1. K6 O7 Si2 (space group P2₁/c), +4.5% biaxial strain in the (100) plane: HSE03 calculated minimum direct energy gap 4.691 eV
2. wurtzite SiGe (space group P63mc): HSEsol calculated minimum direct energy gap 1.047 eV
3. SnZnSi2O6 (space group C2/c), +2.25% biaxial strain in the (100) plane: HSE06@PBE calculated minimum direct energy gap 4.299 eV
4. Al3 Ga1 N6 Y2 (space group P3m1), on the lattice of Sc2GaAl3N6: LDA calculated minimum direct energy gap 0.762 eV